La2YAu2 in P4/mbm, #127; r2SCAN; avg. Bader charge (La) 1.32 e; avg. Bader charge (Y) 0.93 e; avg. Bader charge (Au) -1.78 e
ZrFe4Ni in F-43m, #216; r2SCAN; avg. Bader charge (Zr) 1.54 e; avg. Bader charge (Fe) -0.30 e; avg. Bader charge (Ni) -0.36 e
VBO3 in P21/m; r2SCAN+U; avg. Bader charge (V) 2.01 e; avg. Bader charge (B) 2.42 e; avg. Bader charge (O) -1.47 e
Sr2Ir5Zn12 in R-3m, #166; r2SCAN; avg. Bader charge (Sr) 1.34 e; avg. Bader charge (Ir) -0.82 e; avg. Bader charge (Zn) 0.12 e
Sr5Sb2O2 in Ima2, #46; r2SCAN+rVV10; avg. Bader charge (Sr) 1.44 e; avg. Bader charge (Sb) -2.05 e; avg. Bader charge (O) -1.54 e
ZnIn6Sb2 in P-62m; r2SCAN+rVV10; avg. Bader charge (Zn) -0.25 e; avg. Bader charge (In) 0.23 e; avg. Bader charge (Sb) -0.57 e
Au5Al4 in Immm, #71; r2SCAN; avg. Bader charge (Au) -1.45 e; avg. Bader charge (Al) 1.81 e
NiPd3As8 in R-3; r2SCAN; avg. Bader charge (Ni) 0.13 e; avg. Bader charge (Pd) -0.12 e; avg. Bader charge (As) 0.03 e
Td-TaIrTe4; r2SCAN+rVV10; avg. Bader charge (Ir) -0.53 e; avg. Bader charge (Ta) 1.43 e; avg. Bader charge (Te) -0.22 e
Ca3Pd4Ga2 in C2/m, #12; r2SCAN; avg. Bader charge (Ca) 1.39 e; avg. Bader charge (Pd) -1.04 e; avg. Bader charge (Ga) 0.00 e
Cs3PaU2As6 in C2/m, #12; r2SCAN+rVV10; avg. Bader charge (Cs) 0.73 e; avg. Bader charge (Pa) 1.90 e; avg. Bader charge (U) 1.75 e; avg. Bader charge (As) -1.26 e
MgGa8Al2 in P-1, #2; r2SCAN; avg. Bader charge (Mg) 1.57 e; avg. Bader charge (Ga) -0.34 e; avg. Bader charge (Al) 0.59 e
HgIn2NpBr6 in R3; r2SCAN+U; avg. Bader charge (Hg) 0.01 e; avg. Bader charge (In) 0.77 e; avg. Bader charge (Np) 2.16 e; avg. Bader charge (Br) -0.62 e
ThWO4(TeO3) in P2_1/c, #14; r2SCAN; avg. Bader charge (Th) 2.90 e; avg. Bader charge (W) 3.06 e; avg. Bader charge (Te) 2.45 e; avg. Bader charge (O) -1.20 e
LaPt2Ge2 in P2_1/m, #11; r2SCAN; avg. Bader charge (La) 1.66 e; avg. Bader charge (Pt) -1.10 e; avg. Bader charge (Ge) 0.27 e
La2NiPd4Sb3 in P-4m2, #115; r2SCAN; avg. Bader charge (La) 1.61 e; avg. Bader charge (Ni) -0.01 e; avg. Bader charge (Pd) -0.71 e; avg. Bader charge (Sb) -0.12 e
ordered LaGa0.25Al0.75 in Pmm2, #25; r2SCAN; avg. Bader charge (La) 1.20 e; avg. Bader charge (Ga) -1.82 e; avg. Bader charge (Al) -1.00 e
FeCo3Zn2 in Cmmm; r2SCAN; avg. Bader charge (Fe) 0.31 e; avg. Bader charge (Co) -0.16 e; avg. Bader charge (Zn) 0.08 e
Ca2NiRuSi2 in P-4m2, #115; r2SCAN; avg. Bader charge (Ca) 1.31 e; avg. Bader charge (Ni) -0.44 e; avg. Bader charge (Ru) -1.18 e; avg. Bader charge (Si) -0.50 e
ZrMoZn in R-3m, #166; r2SCAN; avg. Bader charge (Zr) 1.29 e; avg. Bader charge (Mo) -0.69 e; avg. Bader charge (Zn) -0.60 e
CaLa3Ru in Cm, #8; r2SCAN; avg. Bader charge (Ca) 0.87 e; avg. Bader charge (La) 0.39 e; avg. Bader charge (Ru) -2.05 e
CaAu2 in Imma; r2SCAN; avg. Bader charge (Ca) 1.47 e; avg. Bader charge (Au) -0.73 e
Mg3PdAu4 in P4/mmm, #123; r2SCAN; avg. Bader charge (Mg) 1.62 e; avg. Bader charge (Pd) -0.25 e; avg. Bader charge (Au) -1.16 e
Sr5Ta4O15 in P-3c1, #165; r2SCAN; avg. Bader charge (Sr) 1.64 e; avg. Bader charge (Ta) 2.96 e; avg. Bader charge (O) -1.34 e